Computed values

Formula	Functional	Remark	Standard reduction potential vs SHE [V]
the aqueous half-reaction [MoO(OH)4]⁻ + H2O + H⁺ + e⁻ ⇌ [Mo(OH)5(H2O)]⁻	LC-ωPBE-D3(BJ)/SMD//B3LYP-D4 with no outer waters	the same calculation in ωB97M-V/SMD missed its lab check; the method's mean absolute error on like measurements is 0.44 V	-0.76